First-principles data

DFT (LDA) predicts that the P21/c monoclinic phase of ZrO2 with Lu dopants on 6.25% of cation sites and Ta co-dopants on 6.25% (no applied stress, one SQS realization with cell contents Zr28Lu2Ta2O64) (remark: not checked against measurements) has a relative energy with respect to the ferroelectric Pca2_1 phase of -37.0 meV per formula unit.
PW6B95-D3(BJ) on a saddle from the learned potential OrbMol-v2 predicts that the gas-phase oxygen transfer Ru(C2H5)Cp(CO) + N2O → RuO(C2H5)Cp(CO) + N2 (remark: not checked against measurements; DFT didn't confirm this saddle) has a transition-state electronic energy relative to the separated reactants (triplet path, step 2 of 2) of 110.8 kJ/mol.
PBEsol on rescaled r2SCAN geometries gives a free-standing 1.1 nm thick (111) film of Rh [Fm-3m] (5 atomic layers) (remark: not checked against measurements) an E − E_bulk per atom at 0 K of 0.372 eV/atom and an energy relative to bulk, normalised to the nominal surface area (T = 0 K) of 2.41 J/m².
PBE0-D3(BJ)//ωB97X-D3(BJ) gives the loss of PF3 from W(CO)4(PF3) to give W(CO)4 in the gas phase (remark: not checked against measurements) a BDE(0 K) of 1.84 eV.
r2SCAN+rVV10 gives rutile TiO2 ((001) epilayer, in-plane strain ε_∥ = +0.5%, space group I212121, rutile prototype axes a ≤ b) (remark: not checked against measurements; its symmetry isn't settled; from finite fields, so perhaps 2-3% low) an optical relative permittivity parallel to a of 6.30, an ε_∞ along b of 6.30 and an electronic (ion-clamped) permittivity along c of 7.64.
r2SCAN+rVV10 predicts that the reaction Si-H + NH3 → Si-NH2 + H2 of one molecule with one Si-H bond in amorphous SiCN:H dielectric whose H atomic fraction is 39% (represented by Si36N22C28H54) (one site selected for low TS energy, d(Si–H) = 1.5 Å, attacked Si with 2 H, 1 N and 1 C neighbors, leaving H with 1 Si) (remark: not checked against measurements; the glass is a bond-switching model) has an energy of the unreacted molecule adjacent to the bond vs. the isolated molecule and guest-free glass of -0.40 eV.
ωB97M-V//r2SCAN+rVV10 gives the etch reaction HfF4(s) + H2(g) → HfHF3(g) + HF(g) of bulk HfF4 [C2/c] (remark: only r2SCAN+rVV10 has a lab check's verdict) a ΔE_rxn per atom removed (overall reaction) of 4.77 eV.
one-shot HSE06 on r2SCAN+rVV10 orbitals and geometries predicts that a freestanding Hf0.5Zr0.5O2 membrane with (010) faces and 6 cation layers, derived from the polar oIII polymorph (Pca2_1) (polarization along c, alternating Hf and Zr planes, 2 O per 27 Å² cell on each surface replaced by 2 F each) (remark: not checked against measurements; it may have no barrier to the lower form; only metastable; the k-mesh can miss a band edge) has a mean ionization potential (IP) of the top and bottom surfaces of 8.44 eV, an electron affinity averaged over both surfaces of 2.75 eV and a calculated VBM–CBM gap (counting any surface states) of 5.69 eV.
r2SCAN+rVV10 predicts that the reaction AsH3 → AsH2* + H* (with the H going to the surface's O) on amorphous Al2O3 with 7.2 OH per 100 Å² of surface (1.11 nm² supercell) (remark: one patch of a glass that a learned potential made; the slab has a lower form) has a q_Bader of the reacting Al atom at the transition state of 2.57 e, a q_Bader of the reacting O atom at the transition state of -1.57 e, a q_Bader of the reacting As atom at the transition state of 0.04 e and a q_Bader of the reacting H atom at the transition state of 0.34 e.
r2SCAN+rVV10//rev-vdW-DF2 predicts that RuO4 adsorbed on Ru(0001) with a precoverage of 7.9 NH nm⁻² (surface cell area 1.02 nm²) (remark: the same calculation in rev-vdW-DF2 missed its lab check on clean surfaces; the layer rearranges into a higher form than its reference, and a lower one may exist; an adsorbed state may be short-lived) has a ΔE_ads (negative for stable adsorption) of -4.37 eV.
scalar-relativistic MP2 predicts that an isolated Co⁰–Zr⁰ atom pair (lowest-lying state found, measured from the free-atom dissociation limit) (remark: not checked against measurements) has an interatomic potential energy U(r) at r = 0.35 Å of 4754.2 eV, an interatomic potential energy U(r) at r = 0.4 Å of 3311.4 eV, an interatomic potential energy U(r) at r = 0.45 Å of 2369.9 eV, an interatomic potential energy U(r) at r = 0.5 Å of 1727.3 eV, an interatomic potential energy U(r) at r = 0.6 Å of 971.6 eV and an interatomic potential energy U(r) at r = 0.7 Å of 529.4 eV.
HSE06 on r2SCAN geometries gives an O atom (bonded to 2 Ga and 1 Zn; 2.74 Å from the defect) at an O vacancy holding one H (charge +1; as H on metal; the missing O was bonded to 1 Ga and 2 Zn; nearest metals Ga at 1.8 Å, Zn at 2.1 Å, Zn at 2.8 Å, In at 3.1 Å and Ga at 3.7 Å) in a-InGaZnO4 at a low density of 4.75 g/cm³ (remark: such values missed their lab check; a learned potential made the glass) a ¹⁷O quadrupole coupling C_Q (eQV_zz/h) of 5.60 MHz.
r2SCAN+rVV10 predicts that wz-Al0.67Sc0.33N with a cation-site Y concentration of 2.08% (fully relaxed, one Al31Sc16YN48 SQS, lowest unconstrained polarization switching pathway found for 48 f.u.) has a transition-state cell volume normalised by the number of cation sites of 23.59 Å3, a (c/a)_TS of 1.522 and a calculated VBM–CBM gap (at the transition state) of 3.09 eV.
r2SCAN+rVV10 gives interstitial Ta in zinc-blende InSb [F-43m] a Bader charge of the Ta atom in charge state +2 of 0.82 e.
PBE0-D3(BJ)/SMD//B3LYP-D4 with 12 explicit outer waters gives [Fe(C2H9N2)(OH)(H2O)4]³⁺(aq) + C2H8N2(aq) ⇌ [Fe(C2H8N2)2(H2O)2]³⁺(aq) + 3 H2O (ligand, in any protonation state: ethylenediamine) (remark: the same calculation in ωB97M-V/SMD missed its lab check; the method's mean absolute error on like measurements is 2.2 log units; a structure keeps a stray imaginary mode) a decadic logarithm of the complexation constant at 25 °C of 4.6.
HSE06-D3(BJ)//r2SCAN+rVV10 predicts that the reaction CH3* + H* → CH2* + H2(g) (elimination from an adsorbed fragment; the group's H leaves with the other site's H, and its C atom bonds to that site) at an atom of a step's edge and a top atom bonded to it (Si-CH3 and C-H) on H-covered 4H-SiC(000-1) with bilayer steps, apart from the reacting sites (2.62 nm² surface cell) (remark: not checked against measurements) has a ΔE‡ of 4.67 eV and an energy barrier of the reverse surface reaction, from adsorbed products of 1.41 eV.
DFT (LDA) gives a bilayer of α-In2Se3 (fourfold side down) on α-In2Se3 (fourfold side up) sliding from AcBbA BcCaB to AcBbA CaAbC stacking (sites lettered from the bottom, anions in capitals) (remark: not checked against measurements; a layer's own planes slip at some shifts, so it may keep its form only by symmetry; the LDA lacks long-range dispersion) an interlayer binding energy of 10.10 meV/Å^2.
DFT-r2SCAN predicts that polar orthorhombic (Pca21) ZrO2 with Ba on 3.12% of the cation sites and compensating vacancies on 1.56% of the O sites ((111) film at -3% biaxial strain, one quasi-random Zr31BaO63 cell) (remark: not checked against measurements) has a mean static k value at fixed strain of 25.2, a film k value (static, out-of-plane, fixed strain) of 27.2, a one third of the trace of the optical dielectric tensor of 5.02, a κ along the long axis a (static, fixed strain) of 20.9, a clamped static relative permittivity along b of 24.7 and a polar-axis (c) static dielectric constant, strain-clamped of 29.9.
r2SCAN+rVV10 gives the etch step *MoCl2 + *Cl → MoCl3(g) (the Mo is an adatom, and takes Cl from the terrace) on Mo(110) with 3.6×10¹⁴ cm⁻² Cl adsorbed on the terrace (1.12 nm² surface cell) (remark: not checked against measurements) a ΔE_rxn with the product adsorbed in its lowest-energy form found of 0.92 eV.
harmonic transition-state theory on RPBE//rev-vdW-DF2 predicts that the reaction HF* → F* + H* on Si-terminated C54-TiSi2(111) has a log10 k_fwd (s⁻¹) at 200 °C of 7.4, a log10 k_fwd (s⁻¹) at 300 °C of 8.1, a log10 k_fwd (s⁻¹) at 400 °C of 8.5, a log10 k_b (s⁻¹ per site, unit coverages) at 300 °C of -0.2 and a reactive sticking coefficient at 300 °C (log10) of -5.4.
ωB97M-V//ωB97X-D3(BJ) predicts that the reaction CpNi(C3H5)(g) + Si2H6(g) → CpNiH(g) + CH2CHCH2SiH2SiH3(g) (remark: not checked against measurements) has a ΔH_r(T = 298 K) of 92.4 kJ mol⁻¹, a Gibbs free energy of reaction at 100 °C and 1 bar of 71.3 kJ mol⁻¹, a Gibbs free energy of reaction at 200 °C and 1 bar of 66.1 kJ mol⁻¹, a Gibbs free energy of reaction at 300 °C and 1 bar of 61.0 kJ mol⁻¹ and a Gibbs free energy of reaction at 400 °C and 1 bar of 56.0 kJ mol⁻¹.
r2SCAN ΔSCF on r2SCAN+rVV10 geometries gives a C atom (in C2H6Al; bonded to 3 H and Al; C-Al 1.96 Å) of reacted AlMe2Cl (split into C2H6Al (on O) and Cl (on Zn)) on hydroxyl-terminated wurtzite ZnO(0001) with bridging OH at a surface density of 5.6 nm⁻² (at a coverage of 0.92/nm²) (remark: not checked against measurements; the slab has an unscreened polarization field; other products may be lower) a C 1s binding energy shift relative to C bonded to 3 H and Al in gas-phase AlMe2Cl of -3.61 eV, an initial-state part of the C 1s shift (relative to C bonded to 3 H and Al in gaseous AlMe2Cl) of -2.69 eV and a final-state (screening) part of the C 1s shift (relative to C bonded to 3 H and Al in gaseous AlMe2Cl) of -0.92 eV.
r2SCAN ΔSCF on HSE06 geometries predicts that a Si atom (bonded to 3 C at 1.88 to 1.97 Å and 1 Si at 2.44 Å; 1.9 Å from the defect's centre; 2.4 Å into the 4H-SiC from the interface) at a C vacancy (charge -2; 3.8 Å into the 4H-SiC from the interface) in a stack of 4H-SiC(11-20) with an overlayer of SiO2 (remark: atoms' shifts narrowly missed their lab check; one small model of the interface; the frozen core made Si's shifts 12% too large in test molecules) has a defect-induced shift in the Si 2p binding energy of the same atom of -1.93 eV.
DFT-r2SCAN predicts that an H atom (neighbours Ga at 1.53 Å (which has 4 O); nearest O at 2.50 and 2.63 Å) at an O vacancy holding one H (charge -1; as H on metal; the missing O was bonded to 1 In and 2 Ga; nearest metals Ga at 1.7 Å, In at 1.8 Å, Ga at 2.3 Å, Ga at 3.2 Å and Ga at 3.3 Å) in amorphous In-Ga-Zn oxide (In:Ga:Zn = 1:4:1) (remark: such values missed their lab check, which had only other elements; a learned potential made the glass; metals trap two of the electrons, and in HSE06 such forms are almost never as stable as charge +1) has an electric quadrupole coupling constant C_Q of the ²H nucleus of 0.086 MHz and an asymmetry η_Q of the quadrupole coupling tensor of 0.03.
r2SCAN+rVV10 predicts that the reaction HF(g) → HF(surface, split or whole) on HF-dosed-and-adsorbed Si(100)(2×1)-H (one H atop each dimer atom, 2.5 HF taken up per nm²) (1.18 nm² surface cell) (remark: this method missed its lab check on metals; a rebuilt layer, which a real surface needn't reach) has a ΔE_r averaged over coverage from 0 to this value of -1.37 eV and an average ΔE of reaction over the coverage range from 1.7 per nm² to the present coverage of -1.22 eV.
ωB97M-V//ωB97X-D3(BJ) predicts that the ionizing collision of an electron with a free ZrClBr3 molecule producing ZrClBr2 + Br⁺ + 2e (remark: not checked against measurements) has a thermodynamic threshold energy at 0 K of 15.78 eV.
PBE0-D3(BJ)//ωB97X-D3(BJ) gives the gas-phase dissociation Te(SiMe3)F → TeF + SiMe3 (remark: not checked against measurements) a BDE(0 K) of 2.82 eV.
r2SCAN+rVV10 predicts that the reaction GaH(g) + H* → GaH2* (insertion in a surface bond) at a surface In atom on H-covered InN(0001) (H on three top atoms in four, 1.30 nm² cell) has a R(Ga-In) in the transition-state geometry, new bond of 3.01 Å, a R(Ga-H) in the transition-state geometry, new bond of 1.60 Å, a d(In–H) at the TS (bond cleaved) of 2.19 Å and a lower limit of the transition-state imaginary frequency of 120 cm⁻¹.
r2SCAN+rVV10 gives tetragonal ZrO2 in P42/nmc with non-compensating O vacancies at 3.12% of the O sites (in-plane lattice fixed to that of the (001)-oriented polar phase under +2% biaxial strain, own lowest-energy orientation, Zr32O62 supercell) (remark: the atoms moved further after the cell was relaxed, which leaves some stress) a mean Zr charge state from Bader partitioning, positive for electron loss of 2.62 e and a mean O charge state from Bader partitioning, positive for electron loss of -1.35 e.
harmonic transition-state theory on rev-vdW-DF2 gives the reaction TaCp(CO)4* → TaCp(CO)3* + CO* on Si-terminated TaSi2(10-12) (remark: this method missed its lab check on barriers; the surface itself rearranges; no saddle, and the path may rise further) a log10 k_fwd (s⁻¹) at 200 °C of 9.6, a log10 k_fwd (s⁻¹) at 300 °C of 10.0, a log10 k_fwd (s⁻¹) at 400 °C of 10.2 and a log10 k_b (s⁻¹ per site, unit coverages) at 300 °C of -5.4.
DFT-PBEsol predicts that Si randomly substituted for Mo in trimolybdenum silicide [Pm-3n] (12.0 defects per 100 lattice sites, i.e. 16% of the Mo sublattice) has an rms displacement u_rms of atoms from their lattice sites of 0.15 Å and a largest principal strain against the perfect crystal at equal volume (in any cell, uncertain by up to 2 points) of 1.0 %.
PBE0-D3(BJ) gives gaseous GaCl2(O2CH) a Ga-Cl bond length (central atom to ligand) of 2.107 Å, a Ga-O bond length (central atom to ligand) of 1.989 Å, an IAO net atomic charge on the central gallium atom of 0.98 e and a Bader partial charge on the Ga centre of 1.76 e.